crystal	symmetry	system	functional	electron affinity χ [eV]
BaYCuTe3 (130)	Cmcm, no. 63	terminated by Cu over Ba, from the bulk band edges	r²SCAN+rVV10	3.28